Calculated properties

crystal & space group & method & hole effective mass (harmonic mean over directions) [mₑ] \\
\hline
Sn$_{3}$HfS$_{2}$Se$_{6}$ & P3m1 & GLLB-SC & 1.409 \\